First-principles data

Formula	Symmetry	Functional	Result
SnTe₂	Fd3̄m	r2SCAN	mean density of states in a window of roughly ±0.4 eV centred on E_F 0.572 states/eV per atom
Pb₃MgS₃Se	Pmmm	r2SCAN	ΔH_f -0.83 eV/atom